DFT results

crystal & space group & system & theory & remark & result \\
\hline
trigonal Au₂BiScO₄ & #164 & +1.5% biaxial strain in the (0001) plane & r2SCAN & doubtful & computed minimum direct band gap 2.233 eV \\
monoclinic TaVO₅ & #11 & +1.5% biaxial strain in the (010) plane & PET-OMat-S (machine-learned potential) & - & strain-induced change in total energy 4.290 meV atom⁻¹; average in-plane stress (tensile positive) 3.275 GPa \\
rhombohedral scandium fluoride (ScF₃) & #167 & - & HSE06 & - & computed minimum direct band gap 8.843 eV \\
ZrCo6Ge6 & P6/mmm & +0.8% biaxial strain in the (11-20) plane & WC & - & N(E) within ~0.4 eV of EF 0.789 states/eV per atom; strain-induced change in total energy 2.106 meV atom⁻¹; average in-plane stress (tensile positive) 3.126 GPa \\
La2SbO2 & I4/mmm & - & r²SCAN+rVV10 & - & N(E) within ~0.2 eV of EF 0.167 states/eV per atom \\
hexagonal Y₂InGaO₆ & #187 & -1% biaxial strain in the (10-10) plane & PBEsol & - & directionally averaged hole effective mass (harmonic mean) 1.125 m_e; strain-induced change in total energy 2.053 meV atom⁻¹; average in-plane stress (tensile positive) -2.325 GPa \\
cubic Ba₂ZrTiO₆ & #225 & - & PBE & - & formation energy per atom -3.19 eV atom⁻¹ \\
Hf5ZrN6 & P2/m & -1% uniaxial strain along [010] & LDA & - & N(E) within ~0.4 eV of EF 0.285 states/eV per atom \\